DFT results

Fe<sub>5</sub>Si [Cmmm, orthorhombic]
functional: r2SCAN
net magnetic moment: 1.92 μB per atom

Li<sub>2</sub>EuGeS<sub>4</sub> [I-42m, tetragonal], +1.5% (100) biaxial strain, out-of-plane dimension fixed
functional: PBEsol
net magnetic moment: 0.88 μB per atom

Ni<sub>8</sub>FeCo [Cmmm, orthorhombic]
functional: PBEsol
net magnetic moment: 0.91 μB per atom

Ca2MnI6 [P-31m], at 1 GPa
functional: r²SCAN+rVV10
net magnetic moment: 0.56 μB per atom